* Y-doped zinc-blende AlN (50% of cations replaced), 0 GPa, Al24Y24N48 quasirandom supercell, single configuration: HSE06 on r2SCAN+rVV10 geometries (remark: not checked against measurements) highest filled level relative to the wurtzite phase's (aligned at the anions) -0.07 eV, lowest empty level relative to the wurtzite phase's (aligned at the anions) -0.08 eV
* amorphous SiO2 surface with an OH density of 4.1 nm⁻², reaction [C11H19O2]* + HfCp(NMe2)3 → NMe2* + [C11H19O2]Hf(C5H5)(NMe2)2* (HfCp(NMe2)3 = (cyclopentadienyl)tris(dimethylamido)hafnium) at a full inhibitor layer of 2,2,6,6-tetramethyl-3,5-heptanedione (enol) (bound by Hthd + OH* → C11H19O2* + H2O; 1.4 per nm²), less one molecule per cell,, 1.45 nm² slab cell, gas phase at 10 Pa: transition-state theory on optB88-vdW//r2SCAN+rVV10 (remark: not checked against measurements; an unconfirmed saddle; one patch of a glass that a learned potential made; other bonds change too; the slab has a lower form; with estimated vibrations) log10 of the net rate per site in s⁻¹, ignoring competing reactions (150 °C) -27.1, log10 of the net rate per site in s⁻¹, ignoring competing reactions (250 °C) -22.8, log10 of the net rate per site in s⁻¹, ignoring competing reactions (350 °C) -19.9
* Pd single atom + 2 V_S (adjacent, both top layer) in free-standing 1H-MoS2 monolayer, adsorbed from above: r2SCAN+rVV10 Bader charge of Pd -0.16 e, Hirshfeld moment of Pd 0.00 μB, net spin moment 0 μB, shortest Pd-Mo distance 2.62 Å
* monoclinic HfO2(-111) after fluorination to a coverage of 18.3 F/nm², one impact of a neutral 25 eV H atom, perpendicular impact on a slab at 0 K, lateral offsets of 1.14 Å from F lying 1.0 Å above the uppermost host atom and 1.30 Å from Hf lying 0.5 Å below it, depth positive below that atom: r2SCAN molecular dynamics (remark: one trajectory, not a mean) gain in potential energy (at 5.7 fs) 4.12 eV, gain in potential energy (at 6.7 fs) 4.26 eV, gain in potential energy (at 14.8 fs) 1.87 eV, gain in potential energy (at 25.5 fs) 8.56 eV, gain in potential energy (at 30.4 fs) 14.55 eV, gain in potential energy (at 34.3 fs) 5.57 eV
* Rh in Fm-3m, N_i diffusion: RPBE on rescaled r2SCAN geometries (remark: the same calculation in r2SCAN missed its lab check on diffusivities) migration barrier for diffusion in three dimensions (without zero-point energy) 1.16 eV, migration barrier for diffusion in three dimensions (with zero-point energy from r2SCAN) 1.16 eV
* single gas-phase pair of neutral Tc and Pb atoms, lowest state identified, atoms colliding head-on, vs. initial relative kinetic energy: scalar-relativistic PBE0 (remark: not checked against measurements) distance of closest approach (at 300 eV) 0.995 Å, distance of closest approach (at 1000 eV) 0.748 Å, distance of closest approach (at 3000 eV) 0.547 Å
* hydrogen-passivated Si(111) surface with one H per outermost Si atom, surface Si atom (bonded to H and 3 Si; 0.9 Å below the adsorbate-free surface's top heavy atom) beside reacted F2 (split into 2 × F (on Si)), surface coverage 0.87 nm⁻²: r2SCAN on r2SCAN+rVV10 geometries (remark: other products may be lower) Bader charge of Si (ground state) 0.44 e, Bader charge of Si (with the core hole, counting its charge) -0.84 e
* Cu in Fm-3m, hydrogen interstitial at the 60-degree dislocation with a 1/2⟨110⟩ Burgers vector, b = 1/2⟨110⟩, line direction ⟨110⟩, slip plane (111), defect spacing of 7.6 Å along the line: RPBE on PBEsol geometries (remark: the same calculation in r2SCAN missed its lab check) binding energy to the dislocation (positive if they attract) 0.09 eV
* 12.5 cat.% Al + 6.25 cat.% Ge co-doped tetragonal Hf0.5Zr0.5O2 (P42/nmc) with compensating O vacancies on 3.12% of O sites, 0 GPa, Hf13Zr13Al4Ge2O62 quasirandom supercell, single configuration: r2SCAN+rVV10 (remark: this method missed its lab check; the polar phase is strongly distorted; the tetragonal cell is distorted, and is tetragonal only on average) energy relative to the polar Pca21 phase -85.1 meV per formula unit
* SiH2Br2 adsorbed on Si-terminated C49-TiSi2(021) (axes a < c < b): RPBE//rev-vdW-DF2 (remark: the same calculation in rev-vdW-DF2 missed its lab check; some starts fell apart, so it may be short-lived) adsorption energy (negative if bound) 0.16 eV, formation energy (against HBr(g), SiH4(g) and H2(g)) -1.23 eV
* AlPt in P213, self-supporting film (orientation (110), thickness 1.72 nm), conduction along [1-10] at 300 K, slab of 30 atomic layers cleaved to leave Al 0.65 Å above the underlying Al/Pt plane on each face: RPBE on rescaled r2SCAN geometries (remark: not checked against measurements) ballistic conductance per width 8.28 G₀/nm, ballistic conductance per cross-sectional area 0.367 ×10¹⁵ S/m², ratio to the bulk's ballistic conductance per area 1.62, ratio to the bulk's conductivity (at the same constant relaxation time) 1.26
* a-InGaZnO4 obtained at a quenching rate of 3 K ps⁻¹, Ga atom (neighbours O at 1.82, 1.87 and 1.90 Å; nearest metal Zn at 3.06 Å; 1.62 Å from the defect) with the most spin in its sphere at an O vacancy (charge +1; the missing O was bonded to 1 In, 1 Ga and 2 Zn; nearest metals Ga at 1.6 Å, In at 2.1 Å, Zn at 2.5 Å, Zn at 2.5 Å and Zn at 3.7 Å): DFT (r2SCAN) (remark: a learned potential made the glass; this form is never the stable one in HSE06) net s spin on the atom (in its PAW sphere) 0.117 electrons, net p spin on the atom (in its PAW sphere) 0.114 electrons, net d spin on the atom (in its PAW sphere) 0.004 electrons
* amorphous In-Ga mixed oxide with a molar In-to-Ga ratio of 3:1, O atom (bonded to 2 In and 1 Ga; 2.80 Å from the defect) at interstitial H (charge -1; as H on metal; nearest metals In at 1.8 Å, In at 2.0 Å, Ga at 2.8 Å, In at 3.0 Å and Ga at 3.7 Å): HSE06 on r2SCAN geometries (remark: such values missed their lab check; a learned potential made the glass; usually not the lowest form at this charge) quadrupole coupling C_Q of ¹⁷O 4.87 MHz
* ZnO (P63mc) with Br on 6.25% of the O sites (2.6×10²¹ cm⁻³), periodic array of neutral dopants, at the undoped r2SCAN lattice, no spin-orbit coupling: HSE06 on r2SCAN geometries (remark: not checked against measurements) Fermi level above the conduction band edge (undoped host with as many electrons in rigid bands) 1.760 eV, density of states at the Fermi level (undoped host with as many electrons in rigid bands) 3.1e+21 per eV per cm³
* gaseous ReCp(CO)2(NCMe), NCMe: acetonitrile: PBE0-D3(BJ) dipole moment 6.47 D, HOMO energy -5.43 eV, computed HOMO-LUMO gap 4.84 eV, zero-point energy 392.3 kJ/mol, standard entropy at 298 K 497 J/(mol K), harmonic wavenumber of the strongest infrared band 1995 cm-1
* pristine α-Al2O3(0001), ordered monolayer of C6H6O (R-OH → RO* + H*, R = phenyl, H* on a surface anion), 5.11 molecules/nm², 2 per cell: r2SCAN+rVV10 on rev-vdW-DF2 geometries (remark: not checked against measurements) reaction energy per molecule (from the uncoated surface and the gas, negative if favourable) -2.07 eV
* thermal ALD of Mo on Mo(110) from MoH2(EtCp)2, then CH3CH(CH3)OH, doses: 10 Pa for 2 s then 100 Pa for 10 s, with 5 s purges: a mean-field microkinetic model on RPBE//rev-vdW-DF2 (worse than guessing on published processes) (remark: this model missed its lab check; the precursor already loosens a ligand as it lands; the model has no sink for the precursor's carbon, so any that stays limits growth; no growth of Mo, with solid Mo2C favoured; that may be false, as this functional puts deposition too far uphill; not yet steady) net Mo growth per cycle (200 °C) 0.014 atoms/nm²
* pristine TiN(100), reaction RuO4 → RuO3* + O* at a full inhibitor layer of ethanethiol (bound by EtSH → C2H5S* + ½ H2; 5.0 per nm²), 1.78 nm² slab cell, gas phase at 10 Pa: transition-state theory on optB88-vdW//r2SCAN+rVV10 (remark: not checked against measurements; from a constrained structure, not a true saddle; other bonds change too; the inhibitors move aside, over an unknown barrier; with estimated vibrations) log10 of the reverse rate constant in s⁻¹ (250 °C) 11.5, log10 of the reaction probability per collision (250 °C) 0.0
* rutile (TiO2), Hf replacing Ti, charge 0, atom: O with 2 Ti at 1.94 to 1.95 Å and 1 Hf at 2.05 Å, 2.1 Å from the defect: HSE06 ΔSCF on r2SCAN geometries (remark: such values missed their lab check) core-level O 1s binding-energy shift (relative to the perfect crystal) 0.03 eV
* TlTi2C MAX phase, r2SCAN-optimized geometry: HSE06 + Boltzmann transport with a constant mean free path (remark: the same calculation in r2SCAN missed its lab check; so anisotropic that a polycrystal's value can lie far from the mean) ordinary weak-field Hall coefficient at 295 K (negative if electron-like) (field along a) 1.19 ×10⁻¹⁰ m³/C, ordinary weak-field Hall coefficient at 295 K (negative if electron-like) (field along c) 4.54 ×10⁻¹⁰ m³/C, ordinary weak-field Hall coefficient at 295 K (negative if electron-like) (averaged over directions) 2.30 ×10⁻¹⁰ m³/C
* Al2Cu in I4/mcm, self-supporting film (orientation (101), thickness 0.75 nm), slab of 12 atomic layers cleaved to leave Al 0.34 Å above the underlying Cu plane on each face: DFT (r2SCAN) relaxed interlayer spacing (layers 1 and 2 from the top) 0.259 Å, relaxed interlayer spacing (layers 2 and 3 from the top) 0.435 Å, relaxed interlayer spacing (layers 3 and 4 from the top) 1.132 Å
* the reaction NO* → N* + O* on N-terminated ε-TaN(10-11): r2SCAN+rVV10//rev-vdW-DF2 (remark: the same calculation in rev-vdW-DF2 missed its lab check) activation barrier from the adsorbed reactant 0.28 eV
* gaseous ReF4⁻, triplet, anion of: rhenium tetrafluoride: r2SCAN-D4//ωB97X-D3(BJ) (remark: the singlet is spin-contaminated, so the true gap may differ much; a ground state's spin is unsure) electronic energy of the singlet relative to the triplet 0.17 eV
* orthorhombic Hf0.5Zr0.5O2(100) slab supported on non-crystalline Al2O3, O atom (bonded to 2 Al at 1.77 to 1.94 Å, 1 Zr at 2.13 Å and 1 Hf at 2.33 Å; 0.1 Å into the amorphous Al2O3 from the interface) in a stack: r2SCAN ΔSCF on HSE06 geometries (remark: atoms' shifts narrowly missed their lab check; one small model of the interface; the alloy is an ordered stand-in; includes this model's interface dipole) core-level O 1s binding-energy shift (relative to the mean line inside the orthorhombic Hf0.5Zr0.5O2) 0.28 eV
* In2PtBa in Cmcm, r2SCAN-relaxed structure, a < c < b: PBEsol + Boltzmann transport with a constant mean free path (remark: the same calculation in r2SCAN missed its lab check; the mean Hall coefficient's sign depends on the scattering that is assumed) ordinary weak-field Hall coefficient at 295 K (negative if electron-like) (field along a) -5.54 ×10⁻¹⁰ m³/C, ordinary weak-field Hall coefficient at 295 K (negative if electron-like) (field along b) 2.65 ×10⁻¹⁰ m³/C, ordinary weak-field Hall coefficient at 295 K (negative if electron-like) (field along c) -0.784 ×10⁻¹⁰ m³/C, ordinary weak-field Hall coefficient at 295 K (negative if electron-like) (averaged over directions) -1.22 ×10⁻¹⁰ m³/C
* beta-Si3N4, As replacing N, N site type: 3 × Si at mean 1.74 Å, spin polarization 1 μB at q = -1 and 0 μB at q = -2, metastable minimum used for q = -2: DFT (r2SCAN) (remark: one charge is never the lowest (negative U); such barriers missed their lab check, and real ones can be far lower) classical capture barrier from the configuration-coordinate curves (electron capture at charge -1) 0.22 eV, Marcus capture barrier (electron capture at charge -1) 0.19 eV, Marcus capture barrier (hole capture at charge -2) 1.31 eV
* gaseous CoF2(NH2), name: amidodifluorocobalt: ωB97M-V//ωB97X-D3(BJ) ground-state spin multiplicity 5
* monoclinic ZrO2(010) between TiN(001) electrodes, Ti atom (bonded to 5 N at 2.07 to 2.20 Å and 1 O at 2.18 Å; in the electrode's outer plane) in a stack: r2SCAN ΔSCF (remark: atoms' shifts narrowly missed their lab check; one small model of the interface; the stack has a lower, rebuilt form; the stack's own moments are left out) core-level Ti 2p3/2 binding energy (from the Fermi level, calibrated to one measured line) 455.33 eV, core-level Ti 2p binding-energy shift (relative to the mean line inside the electrode) 0.21 eV
* amorphous MoO3 with 4.1 OH per nm² (a model of molybdenum's native oxide), reaction O-H* + Ru(tmm)(CO)3 → O-Ru(CO)3(tmm·H)* (Ru(tmm)(CO)3 = tricarbonyl(trimethylenemethane)ruthenium) at a full inhibitor layer of acetic acid (bound by AcOH + OH* → C2H3O2* + H2O; 4.1 per nm²), less one molecule per cell,, 1.46 nm² cell: r2SCAN+rVV10 (remark: not checked against measurements; a structure isn't fully relaxed; one patch of a glass that a learned potential made; the reference layer relaxed to a lower form) reaction energy (from the separated reactants to the adsorbed products) -0.68 eV
* Cu6Ca2P5 in I4/mmm, r2SCAN-optimized geometry: hybrid DFT (HSE06) mean Fermi velocity 7.06 ×10⁵ m/s
* a-In–Ga–Zn–O with cation ratio In:Ga:Zn = 1:3:6, Ga atom (bonded to 4 O at 1.80 to 1.87 Å) (the 4th highest in coupling of 4 such), undefected host, quenched structure no. 3: HSE06 on r2SCAN geometries (remark: such values missed their lab check; a learned potential made the glass) quadrupole coupling C_Q of ⁷¹Ga 12.1 MHz
* reaction AlCpCl* → AlCl* + (Cp)* on Al/Co-terminated CoAl(110): rev-vdW-DF2 (remark: this method puts whole depositions too far uphill) reaction energy (each species adsorbed separately) 0.20 eV